{"formula": "WV15", "sg": "Cmmm, No. 65", "case": "titanium incorporated on the vanadium sublattice (site 4 of 7), 3.33% Ti substitution", "xc": "r2SCAN", "electronic DOS in a window of about ±0.4 eV centered on the Fermi energy [states/eV per atom]": 1.532}
{"formula": "Al4Ba2Si3Ge", "sg": "C222, No. 21", "case": "antimony incorporated on the silicon sublattice (5-fold site), substitution level 1/9", "xc": "PBEsol", "electronic DOS in a window of about ±0.4 eV centered on the Fermi energy [states/eV per atom]": 0.382}
{"formula": "InRhFeHf", "sg": "F-43m, No. 216", "case": "neutral rhodium-site vacancy, calculated in a cell of 32 atoms", "xc": "PBEsol", "remark": "doubtful", "electronic DOS in a window of about ±0.4 eV centered on the Fermi energy [states/eV per atom]": 0.709, "spin polarization around the Fermi energy [%]": 0.56, "total magnetic moment per cell [μ_B]": 0.166, "max. atomic spin moment m_s [μ_B]": 0.607}
{"formula": "CoPt3Cu4", "sg": "P-1", "xc": "r2SCAN", "electronic DOS in a window of about ±0.4 eV centered on the Fermi energy [states/eV per atom]": 0.444, "spin polarization around the Fermi energy [%]": -22.27, "max. atomic spin moment m_s [μ_B]": 2.098}
{"formula": "ordered Zr0.5Ti0.5Ni2", "sg": "Cmmm, No. 65", "xc": "MS-PBEl", "electronic DOS in a window of about ±0.4 eV centered on the Fermi energy [states/eV per atom]": 0.896}
{"formula": "Sr2Zn2GeSn", "sg": "P-6m2, No. 187", "case": "silicon incorporated on the germanium sublattice, substitution level 1/4", "xc": "HSE06", "electronic DOS in a window of about ±0.4 eV centered on the Fermi energy [states/eV per atom]": 0.218}
{"formula": "Al12W2NbTi", "sg": "Pmmm, No. 47", "case": "neutral titanium-on-aluminum antisite defect (site 4 of 6), calculated in a cell of 32 atoms", "xc": "r2SCAN", "electronic DOS in a window of about ±0.4 eV centered on the Fermi energy [states/eV per atom]": 0.339}
{"formula": "SnNi6Cr", "sg": "P4/mmm, No. 123", "case": "niobium incorporated on the chromium sublattice, substitution level 1/4", "xc": "r2SCAN+rVV10", "electronic DOS in a window of about ±0.4 eV centered on the Fermi energy [states/eV per atom]": 0.898, "spin polarization around the Fermi energy [%]": 31.00, "total magnetic moment per cell [μ_B]": 7.495, "max. atomic spin moment m_s [μ_B]": 2.568}
{"formula": "δ′-NbN", "sg": "P63/mmc", "case": "Pd substituting for Nb, 1 in 18", "xc": "r2SCAN", "electronic DOS in a window of about ±0.4 eV centered on the Fermi energy [states/eV per atom]": 0.212}
{"formula": "MoTaS4", "sg": "P1, No. 1", "case": "neutral sulfur-site vacancy (site 4 of 4), calculated in a cell of 36 atoms", "xc": "rVV10", "electronic DOS in a window of about ±0.4 eV centered on the Fermi energy [states/eV per atom]": 0.427}
{"formula": "Co2Fe4Mn", "sg": "Fmm2, No. 42", "case": "gallium incorporated on the cobalt sublattice (site 2 of 2), 12.5% Ga substitution", "xc": "r2SCAN", "electronic DOS in a window of about ±0.4 eV centered on the Fermi energy [states/eV per atom]": 0.595, "spin polarization around the Fermi energy [%]": -46.31, "total magnetic moment per cell [μ_B]": 69.98, "max. atomic spin moment m_s [μ_B]": 3.519}
{"formula": "Al2PdTi3", "sg": "Cmmm, No. 65", "case": "indium incorporated on the palladium sublattice, substitution level 1/6", "xc": "PBEsol", "electronic DOS in a window of about ±0.4 eV centered on the Fermi energy [states/eV per atom]": 0.986}
{"formula": "V2Te", "sg": "P4/nmm, No. 129", "case": "iodine incorporated on the tellurium sublattice, substitution level 1/8", "xc": "HSE06+D3(BJ)", "electronic DOS in a window of about ±0.4 eV centered on the Fermi energy [states/eV per atom]": 0.556}
{"formula": "SnCuBa", "sg": "P63/mmc, No. 194", "case": "neutral interstitial tin, calculated in a cell of 24 atoms", "xc": "r2SCAN+SOC", "remark": "doubtful: a label or description may not fit the structure that was computed", "electronic DOS in a window of about ±0.4 eV centered on the Fermi energy [states/eV per atom]": 0.510}
{"formula": "TaSi6C7", "sg": "R3m", "case": "Ge substituting for C (site 7 of 7), 3.57% Ge", "xc": "optB88-vdW", "electronic DOS in a window of about ±0.4 eV centered on the Fermi energy [states/eV per atom]": 0.166}
{"formula": "IrYO4", "sg": "P21/c, No. 14", "xc": "SCAN+rVV10", "electronic DOS in a window of about ±0.4 eV centered on the Fermi energy [states/eV per atom]": 0.566}
{"formula": "RhLa2Si3", "sg": "P6/mmm, No. 191", "xc": "optB88-vdW", "electronic DOS in a window of about ±0.4 eV centered on the Fermi energy [states/eV per atom]": 0.462}
{"formula": "Ba2Ag4Ga3Al", "sg": "C222", "xc": "vdW-DF3-opt2", "electronic DOS in a window of about ±0.4 eV centered on the Fermi energy [states/eV per atom]": 0.602}
{"formula": "AlRh2Mg", "sg": "P4/mmm, No. 123", "case": "neutral aluminum-on-magnesium antisite defect, calculated in a cell of 32 atoms", "xc": "HSE06", "electronic DOS in a window of about ±0.4 eV centered on the Fermi energy [states/eV per atom]": 0.226}
{"formula": "Pt2CoIrLa6", "sg": "R3, No. 146", "xc": "optB88-vdW", "electronic DOS in a window of about ±0.4 eV centered on the Fermi energy [states/eV per atom]": 0.802}
{"formula": "ZnY4Se3", "sg": "I4/mmm, No. 139", "xc": "HSE06", "electronic DOS in a window of about ±0.4 eV centered on the Fermi energy [states/eV per atom]": 0.368}
{"formula": "FeSi-type AlPd", "case": "gallium incorporated on the aluminum sublattice, substitution level 1/16", "xc": "r2SCAN+SOC", "electronic DOS in a window of about ±0.4 eV centered on the Fermi energy [states/eV per atom]": 0.261}
{"formula": "YAsTe", "sg": "P4/nmm", "xc": "r2SCAN+SOC", "electronic DOS in a window of about ±0.4 eV centered on the Fermi energy [states/eV per atom]": 0.308}
{"formula": "Ba2Pd4Sn3Bi", "sg": "C222", "case": "Sb substituting for Sn (5-fold site), 1 in 9", "xc": "HSE06", "electronic DOS in a window of about ±0.4 eV centered on the Fermi energy [states/eV per atom]": 0.417}